Q: What does DFT-LDA give for a sheet of Sb3GaSe4Te2 (remark: doubtful)?
A: The ionization energy is 4.99 eV.